Calculated properties

r2SCAN gives Y<sub>2</sub>RuIr<sub>3</sub>P<sub>4</sub> (P-4m2) a real part of the dielectric function at 633 nm of 5.8 and an imaginary permittivity ε″ at 633 nm of 15. r2SCAN predicts that LiCoTiSe<sub>3</sub> (P2<sub>1</sub>/m) has a net spin moment of 0.00 μB/atom. r2SCAN gives Ba2CuZn3Ge4 (P-4m2) a CIE L* of 73, a CIE 1976 a* coordinate of 2, a b* value of -5 and a C* (CIELAB color) of 6. r²SCAN+rVV10 gives CdZnAsBr (R3m) a cadmium 4d occupation number per atom of 10, a DOS-weighted average of E − E<sub>F</sub> over occupied Cd 4d states of -9.63 eV, a zinc 3d occupation number per atom of 10, a DOS-weighted average of E − E<sub>F</sub> over occupied Zn 3d states of -7.07 eV, an arsenic 4s occupation number per atom of 1.8 and a DOS-weighted average of E − E<sub>F</sub> over occupied As 4s states of -10.89 eV. r2SCAN gives La<sub>2</sub>MgZnS<sub>5</sub> (Cmc2<sub>1</sub>) a C<sub>44</sub> of 33.5 GPa, a C<sub>55</sub> of 47.2 GPa and a C<sub>66</sub> of 41.1 GPa. r2SCAN gives CoAgZn<sub>2</sub> (P4/mmm) a PDOS(E<sub>F</sub>) of cobalt 3d orbitals per eV per atom of Co of 0.47, a PDOS(E<sub>F</sub>) of silver 4d orbitals per eV per atom of Ag of 0.029 and a PDOS(E<sub>F</sub>) of zinc 3d orbitals per eV per atom of Zn of 0.010. r2SCAN gives YPt2GaGe (P4/nmm) an electronic DOS at the Fermi energy of 0.50 per eV per atom. r²SCAN shifted to the HSE06 gap gives TaVCo2Ge2 (Pm) a RI (long-wavelength limit) of 4.34, an optical permittivity ε<sub>opt</sub> of 18.9, a refractive index n (λ = 589 nm) of 5.88, a long-wavelength refractive-index anisotropy of 0.023, a birefringence at 589 nm of 0.216 and an absorption threshold for vertical transitions at α = 1 μm⁻¹ of 2.04 eV. r2SCAN predicts that Ag<sub>2</sub>PO<sub>3</sub>F (silver monofluorophosphate) (C2/c) has an average Bader volume per Ag atom of 18.3 Å³, an average Bader volume per P atom of 2.9 Å³, an average Bader volume per O atom of 13.7 Å³ and an average Bader volume per F atom of 13.5 Å³. r²SCAN+rVV10 predicts that C<sub>11</sub>H<sub>14</sub>Ag<sub>2</sub>I<sub>3</sub>NS<sub>2</sub> (P-1) has a C<sub>24</sub> of -2.4 GPa, a C<sub>25</sub> of 2.6 GPa, a C<sub>26</sub> of -0.7 GPa, a C<sub>34</sub> of 1.1 GPa, a C<sub>35</sub> of 1.5 GPa and a C<sub>36</sub> of -2.1 GPa. r²SCAN+U+rVV10 predicts that Mg<sub>3</sub>MnI<sub>8</sub> (R-3m) has a ΔE<sub>f</sub> of -1.13 eV atom⁻¹. r2SCAN predicts that CaLaMgZn (P4mm) has an electric field gradient V<sub>zz</sub> at Ca of 0.11 ×10²¹ V/m², an EFG asymmetry parameter η at the Ca site of 0.00, an absolute value of eQV_zz/h at the calcium nucleus of 0.105 MHz, a highest nuclear quadrupole resonance frequency of calcium of 0.023 MHz, an electric field gradient V<sub>zz</sub> at La of -4.68 ×10²¹ V/m² and an EFG asymmetry parameter η at the La site of 0.00. r2SCAN gives TiTa<sub>5</sub>C<sub>4</sub> (C2/m) a density of states at the Fermi level with spin-orbit coupling of 0.30 per eV per atom and an atomisation energy per atom including spin-orbit effects of 7.98 eV atom⁻¹. r²SCAN+U+rVV10 predicts that Rb2CuCoBr6 (P-1) has an electron DOS effective mass of 3.8 m_0, a 300 K effective density of conduction-band states N<sub>C</sub> of 1.9e+20 cm⁻³, an energy separation to the next conduction band of the same spin of 3.26 eV, a spin splitting between the conduction band edges of 1.53 eV, a hole mass of 0.96 m_0 and a density of states effective mass of holes of 1.0 m_0. r2SCAN gives Sc<sub>5</sub>Mg<sub>2</sub>Pt<sub>2</sub>In (P4/mbm) a density of states at the Fermi level with spin-orbit coupling of 0.71 per eV per atom. r2SCAN predicts that Sr<sub>2</sub>Pt<sub>3</sub>AlSi<sub>4</sub> (P-4m2) has an unscreened intraband plasma energy of 4.94 eV, a smallest principal Drude plasma energy ħω_p of 3.39 eV, a lowest plasmon energy of 15.97 eV, a plasmonic figure of merit −ε′/ε″ at 633 nm of 0.59, a solar absorptance α<sub>s</sub> (opaque) of 41 % and a visible light transmittance of a 10 nm film of 41 %. r²SCAN+U predicts that Co<sub>2</sub>Ti<sub>3</sub>V(PO<sub>4</sub>)<sub>6</sub> (P1) has a valence-band separation E<sub>v1</sub> − E<sub>v2</sub> within the VBM spin channel of 0.55 eV and an energy distance to the opposite-spin VBM of 2.38 eV. r²SCAN+rVV10 gives Mn<sub>2</sub>SeBr<sub>2</sub> (R-3m) an effective mass of electrons of 1.40 m_0. r²SCAN+U gives MgMn<sub>5</sub>O<sub>7</sub>F (R3m) a hole eff. mass (ab plane) of 37 m_0. r²SCAN+rVV10 predicts that PbAu2Cl8 (I422) has a lead 6s occupation number per atom of 2.0, an occupied Pb 6s band centre relative to the VBM of -5.97 eV, a lead 6p occupation number per atom of 1.2, a gold 5d occupation number per atom of 9.0, an occupied Au 5d band centre relative to the VBM of -3.67 eV and a chlorine 3p occupation number per atom of 5.4. r²SCAN+U gives Cs<sub>5</sub>RbZnFeO<sub>5</sub> (Cm) a ΔE<sub>f</sub> of -1.42 eV atom⁻¹. r2SCAN predicts that MnIrSi (P-62m) has a ΔE<sub>f</sub> of -0.68 eV atom⁻¹. r²SCAN+SOC predicts that MoFe<sub>4</sub>Pt (F-43m) has a Fe orbital magnetic moment (spin quantization axis along a) of 0.046 Bohr magnetons and a Pt orbital magnetic moment (spin quantization axis along a) of 0.045 Bohr magnetons. r2SCAN gives K<sub>3</sub>Na<sub>2</sub>OsO<sub>6</sub> (C2/m) a shortest Os–O distance of 1.87 Å, a shortest Na–O distance of 2.39 Å and a shortest K–O distance of 2.57 Å.